Calculated properties

Task: estimate the PBEsol result for Li2MgC2O6 (space group R-3m).
Answer: cell volume per atom 10.0 Å³/atom